{"formula": "AuGe(PO4)2", "sg": "C2/m", "xc": "HSE06", "calculated least direct gap [eV]": 2.24, "calculated band gap with spin-orbit coupling [eV]": 2.04}